Relaxed structures from a DFT study of interstitial H in amorphous In-Sn-Zn oxide (In:Sn:Zn = 4:1:1)

They can include metastable forms and reference structures, such as a clean host or a free molecule. Learned potentials proposed many of the starting structures, and made any amorphous part.

A periodic cell (HIn40O90Sn10Zn10, charge -1), relaxed in r2SCAN:
151
Lattice="12.5152 0 0 0 12.5152 0 0 0 12.5152" pbc="T T T"
In 3.227 3.414 0.032
O 6.826 7.404 0.225
Sn 6.865 9.459 0.17
O 10.149 3.193 0.448
Zn 4.675 6.602 0.401
O 7.662 1.662 0.535
Sn 9.433 11.428 0.47
O 5.084 2.688 0.725
O 4.939 9.465 0.737
In 12.105 2.631 0.811
Zn 10.271 5.112 0.8
O 1.457 7.434 0.781
In 5.95 0.559 0.896
In 10.439 8.581 0.953
In 3.291 10.757 0.954
O 3.297 5.322 1.142
O 7.379 11.31 1.113
O 10.31 0.485 1.321
In 1.03 5.404 1.428
O 1.646 3.275 1.487
O 7.069 4.718 1.596
O 1.211 10.949 1.572
Zn 9.111 2.194 1.69
O 9.38 6.809 1.72
O 4.192 12.419 1.74
Sn 7.353 6.66 2.19
O 11.572 5.108 2.34
O 9.783 10.234 2.312
O 5.212 6.804 2.413
O 7.136 8.776 2.353
In 5.762 3.311 2.585
O 11.776 8.281 2.59
In 1.345 8.352 2.727
O 3.043 9.573 2.76
O 12.123 2.185 2.931
In 5.033 8.922 2.937
O 6.282 1.253 2.985
In 7.792 10.638 3.244
In 3.696 5.558 3.275
In 10.684 0.566 3.365
In 1.808 2.475 3.415
O 1.718 6.331 3.364
In 10.638 6.617 3.517
O 3.82 3.405 3.585
In 1.578 11.339 3.584
In 4.647 0.184 3.796
O 5.638 10.855 3.795
O 2.539 0.604 3.969
O 8.013 6.377 4.124
In 11.12 9.841 4.124
O 12.076 11.746 4.116
O 8.838 12.199 4.15
In 8.07 1.852 4.187
In 11.379 3.548 4.531
O 6.508 3.566 4.457
O 0.872 9.526 4.491
O 10.191 8.16 4.809
O 1.032 3.731 4.89
O 4.777 8.346 4.92
O 11.547 5.622 5.125
Zn 1.075 5.775 5.214
O 7.649 9.804 5.194
O 10.897 1.492 5.264
O 9.236 3.51 5.269
O 4.134 5.442 5.326
In 8.334 7.925 5.636
O 4.801 1.212 5.678
In 7.641 4.846 5.688
In 4.69 3.424 5.771
O 3.335 11.111 5.799
In 5.45 10.126 5.911
O 2.241 7.434 6.075
O 10.507 10.613 6.171
O 8.139 1.132 6.252
In 2.042 9.549 6.297
In 11.946 12.309 6.3
In 8.504 11.435 6.437
O 1.04 1.077 6.454
Sn 4.412 7.075 6.475
O 6.438 6.515 6.606
In 3.014 0.562 6.658
Sn 9.783 2.213 6.919
O 11.35 3.521 6.947
O 9.025 6.125 6.914
Zn 6.291 0.95 6.974
In 0.932 3.114 6.998
O 6.473 3.507 6.987
O 6.424 11.547 6.956
O 3.098 2.849 7.081
O 0.848 5.284 7.293
In 11.111 5.654 7.314
O 0.559 10.752 7.315
O 4.817 8.813 7.478
Zn 11.414 9.459 7.538
O 12.022 7.624 7.634
O 10.646 0.57 7.734
O 8.05 8.671 7.661
Sn 1.492 7.053 8.004
O 3.468 6.344 8.182
Sn 7.579 6.822 8.29
O 2.132 8.912 8.392
O 8.856 2.869 8.553
O 8.535 11.476 8.666
O 2.934 0.562 8.794
O 6.195 1.255 8.905
Sn 6.852 3.222 8.963
In 3.194 2.802 9.234
O 1.034 2.921 9.174
In 1.61 10.783 9.245
O 4.968 3.85 9.286
O 7.56 5.118 9.304
O 10.671 10.033 9.322
O 11.098 5.073 9.489
O 5.989 7.205 9.608
In 4.874 8.992 9.569
In 8.612 9.52 9.554
O 3.788 10.73 9.599
In 10.438 12.32 9.648
O 8.779 7.457 9.949
In 4.355 5.722 9.981
O 1.043 6.682 9.977
In 7.136 12.252 10.006
O 0.116 12.054 10.081
Zn 0.264 1.522 10.274
In 0.543 4.649 10.29
O 10.865 1.787 10.394
Sn 3.849 0.022 10.535
In 9.673 3.457 10.542
Zn 10.455 6.554 10.592
O 6.683 9.897 10.595
O 2.686 4.516 10.772
Zn 11.569 9.393 10.847
O 7.569 2.959 10.887
O 1.018 9.602 10.994
O 3.446 1.883 11.1
In 7.428 6.194 11.165
O 3.714 7.618 11.15
O 8.919 12.18 11.185
Sn 1.739 7.837 11.409
O 5.618 12.382 11.432
O 9.279 5.311 11.636
O 5.532 5.295 11.705
O 11.386 7.723 11.792
O 2.567 11.661 11.77
H 7.859 1.838 12.101
O 0.619 1.308 12.203
Zn 6.535 3.705 12.334
O 12.476 4.599 12.277
O 8.854 9.491 12.265
In 0.48 11.773 12.291
O 11.229 10.624 12.402

A periodic cell (HIn40O90Sn10Zn10, charge -1), relaxed in HSE06:
151
Lattice="12.5152 0 0 0 12.5152 0 0 0 12.5152" pbc="T T T"
In 3.22 3.41 0.03
O 6.854 7.408 0.237
Sn 6.864 9.458 0.179
Zn 4.687 6.585 0.405
O 7.647 1.669 0.506
O 10.172 3.206 0.458
Sn 9.425 11.418 0.477
O 5.078 2.706 0.726
O 4.95 9.482 0.737
In 12.122 2.669 0.841
Zn 10.246 5.129 0.797
O 1.468 7.442 0.752
In 5.954 0.564 0.885
In 10.405 8.569 0.979
In 3.3 10.764 0.973
O 3.297 5.315 1.14
O 7.379 11.309 1.114
O 10.265 0.46 1.358
In 1.059 5.418 1.391
O 1.66 3.269 1.503
O 7.035 4.738 1.614
O 1.223 10.969 1.575
Zn 9.105 2.181 1.665
O 4.219 12.413 1.737
O 9.366 6.804 1.772
Sn 7.338 6.666 2.211
O 11.617 5.185 2.254
O 9.772 10.215 2.324
O 5.197 6.816 2.411
O 7.117 8.776 2.359
In 5.763 3.305 2.591
O 11.792 8.309 2.583
In 1.352 8.355 2.715
O 3.045 9.549 2.73
In 5.029 8.925 2.945
O 6.273 1.257 2.978
O 12.102 2.212 2.955
In 7.781 10.63 3.247
In 3.698 5.566 3.274
In 10.654 0.575 3.387
In 1.818 2.484 3.421
O 1.729 6.34 3.351
In 10.718 6.623 3.496
O 3.827 3.427 3.584
In 1.532 11.365 3.571
In 4.652 0.186 3.792
O 5.627 10.854 3.803
O 2.535 0.599 3.93
O 7.929 6.389 4.148
In 11.103 9.845 4.124
O 12.046 11.749 4.122
In 8.078 1.87 4.18
O 8.831 12.166 4.17
O 6.511 3.554 4.462
O 0.886 9.552 4.474
In 11.388 3.509 4.596
O 10.201 8.14 4.78
O 1.044 3.704 4.909
O 4.765 8.356 4.929
O 11.554 5.589 5.103
Zn 1.089 5.752 5.208
O 7.651 9.78 5.184
O 10.902 1.476 5.289
O 9.247 3.515 5.304
O 4.132 5.453 5.323
In 8.352 7.914 5.62
O 4.787 1.22 5.671
In 7.635 4.841 5.689
In 4.689 3.436 5.774
O 3.334 11.111 5.841
In 5.446 10.122 5.913
O 2.238 7.441 6.077
O 8.155 1.142 6.238
O 10.504 10.604 6.171
In 2.034 9.553 6.288
In 11.946 12.303 6.317
In 8.503 11.436 6.403
O 1.055 1.056 6.485
Sn 4.414 7.081 6.476
O 6.418 6.499 6.625
In 3.03 0.56 6.673
Sn 9.781 2.207 6.931
O 9.024 6.121 6.909
O 6.439 11.555 6.899
Zn 6.304 0.956 6.96
In 0.953 3.1 7.018
O 6.463 3.521 6.991
O 11.368 3.504 6.951
O 3.106 2.863 7.088
O 0.851 5.277 7.289
In 11.112 5.638 7.31
O 0.548 10.739 7.32
O 4.821 8.816 7.483
Zn 11.407 9.446 7.55
O 12.021 7.6 7.624
O 8.058 8.649 7.641
O 10.636 0.559 7.739
Sn 1.491 7.043 7.989
O 3.47 6.351 8.174
Sn 7.569 6.818 8.276
O 2.109 8.899 8.369
O 8.87 2.919 8.538
O 8.516 11.466 8.661
O 3.057 0.604 8.788
O 6.282 1.268 8.889
Sn 6.869 3.235 8.958
In 3.217 2.789 9.247
O 1.053 2.911 9.187
O 4.984 3.83 9.31
O 7.543 5.134 9.302
O 10.657 10.021 9.338
In 1.575 10.727 9.256
O 11.12 5.074 9.487
In 8.592 9.519 9.517
O 5.988 7.218 9.593
In 4.877 9.001 9.566
O 3.736 10.71 9.631
In 10.436 12.3 9.645
O 8.766 7.467 9.932
In 4.375 5.716 9.959
O 1.062 6.679 9.97
In 7.156 12.271 10.018
O 0.131 12.043 10.083
Zn 0.237 1.526 10.295
In 0.571 4.651 10.27
O 10.837 1.777 10.359
In 9.677 3.456 10.54
Sn 3.822 0.006 10.557
Zn 10.442 6.551 10.58
O 6.684 9.887 10.604
O 2.718 4.515 10.762
O 7.58 2.981 10.884
Zn 11.542 9.389 10.888
O 1.001 9.564 10.988
O 3.4 1.863 11.123
O 3.724 7.625 11.126
In 7.432 6.224 11.151
O 8.93 12.154 11.182
Sn 1.771 7.83 11.389
O 5.609 12.405 11.406
O 9.267 5.307 11.623
O 5.553 5.324 11.685
O 11.319 7.721 11.819
O 2.557 11.647 11.796
H 7.816 1.892 12.077
O 0.55 1.299 12.227
O 0.04 4.56 12.248
Zn 6.519 3.726 12.33
O 8.846 9.496 12.301
In 0.476 11.777 12.303
O 11.226 10.645 12.416

A periodic cell (In40O90Sn10Zn10), relaxed in r2SCAN:
150
Lattice="12.5152 0 0 0 12.5152 0 0 0 12.5152" pbc="T T T"
Zn 9.18 1.658 0.249
O 10.278 3.169 0.152
O 6.78 7.378 0.226
Sn 6.84 9.436 0.211
Zn 4.785 6.449 0.401
Sn 9.506 11.306 0.562
O 4.981 2.658 0.697
In 12.174 2.693 0.789
Zn 10.109 5.015 0.792
O 1.479 7.457 0.758
O 4.923 9.478 0.795
In 6.023 0.569 0.94
O 7.465 2.068 0.879
In 10.514 8.513 0.904
In 3.288 10.773 0.938
O 3.32 5.298 1.097
O 7.419 11.307 1.118
O 10.451 0.435 1.224
In 1.046 5.424 1.39
O 1.665 3.269 1.505
O 1.226 11.012 1.547
O 7.172 4.822 1.574
O 9.387 6.825 1.673
O 4.243 12.393 1.734
O 11.525 5.075 2.229
Sn 7.364 6.702 2.194
In 5.966 3.292 2.395
O 5.219 6.798 2.431
O 7.147 8.804 2.361
O 9.789 10.21 2.359
O 11.801 8.241 2.57
In 1.378 8.306 2.736
O 3.018 9.603 2.785
O 12.08 2.214 2.898
In 5.016 8.918 2.937
O 6.204 1.226 3.084
In 3.743 5.482 3.234
In 10.748 0.569 3.263
O 1.746 6.278 3.331
In 7.788 10.731 3.265
In 1.881 2.474 3.406
In 10.631 6.573 3.47
O 8.753 0.07 3.634
O 3.882 3.352 3.566
In 1.562 11.298 3.571
In 4.587 0.131 3.792
O 5.653 10.838 3.847
O 2.504 0.575 3.991
O 8.092 6.408 4.111
In 11.144 9.769 4.136
O 12.048 11.689 4.093
O 6.552 3.578 4.331
In 7.757 1.735 4.417
In 11.408 3.492 4.532
O 0.862 9.484 4.491
O 10.242 8.092 4.821
O 1.058 3.694 4.877
O 4.818 8.325 4.919
O 9.169 3.314 5.099
O 11.551 5.561 5.065
O 10.907 1.398 5.212
Zn 1.103 5.743 5.187
O 7.78 9.904 5.194
O 4.191 5.411 5.299
In 7.695 4.859 5.586
In 8.364 7.965 5.627
O 4.844 1.123 5.695
In 4.706 3.366 5.676
O 3.337 11.073 5.798
In 5.423 10.093 5.93
O 2.248 7.39 6.042
O 10.481 10.549 6.199
O 8.122 0.876 6.316
In 2.031 9.511 6.292
In 11.94 12.233 6.277
O 1.005 1.033 6.47
Sn 4.45 7.031 6.463
In 2.988 0.526 6.643
O 6.525 6.564 6.571
Sn 9.788 2.078 6.829
O 6.522 3.54 6.82
In 8.513 11.2 6.824
O 11.316 3.462 6.856
O 9.066 6.101 6.88
Zn 6.221 0.689 7.031
O 3.115 2.775 7.021
In 0.936 3.078 6.974
O 6.427 11.326 7.166
O 0.842 5.248 7.273
In 11.138 5.631 7.263
O 0.55 10.714 7.321
O 4.83 8.751 7.486
O 12.04 7.59 7.63
Zn 11.417 9.417 7.582
O 10.564 0.419 7.685
O 8.155 8.737 7.689
Sn 1.519 7.027 7.98
O 3.476 6.305 8.152
Sn 7.656 6.823 8.277
O 8.848 2.86 8.377
O 2.14 8.897 8.365
O 2.914 0.435 8.778
O 6.083 1.332 8.818
Sn 6.848 3.266 8.777
O 8.477 11.584 9.014
O 1.074 2.895 9.125
O 4.984 3.893 9.11
In 3.25 2.76 9.169
In 1.686 10.803 9.227
O 7.672 5.063 9.275
O 10.613 10.029 9.35
O 11.126 5.05 9.44
O 6.036 7.11 9.555
In 4.928 8.934 9.578
O 3.837 10.663 9.642
In 8.536 9.54 9.747
In 10.491 12.286 9.67
O 8.789 7.44 9.948
In 4.382 5.688 9.959
O 1.089 6.668 9.958
O 0.127 12.029 10.082
In 7.36 0.433 10.22
Zn 0.282 1.517 10.23
O 10.871 1.797 10.198
In 0.606 4.636 10.23
In 9.713 3.516 10.314
Sn 3.964 12.489 10.504
Zn 10.465 6.525 10.568
O 7.611 2.641 10.665
O 2.742 4.46 10.703
O 6.623 9.678 10.71
Zn 11.639 9.372 10.798
O 3.55 1.856 11.005
O 1.077 9.589 10.965
O 3.776 7.558 11.112
In 7.422 6.169 11.163
Sn 1.812 7.826 11.382
O 5.744 12.422 11.434
O 9.049 12.509 11.476
O 9.257 5.264 11.57
O 5.628 5.124 11.652
O 11.417 7.694 11.726
O 2.613 11.699 11.747
O 0.63 1.337 12.148
Zn 6.552 3.407 12.152
O 0.121 4.582 12.219
O 8.863 9.486 12.243
In 0.506 11.793 12.265
O 11.281 10.544 12.409
In 3.19 3.371 12.495
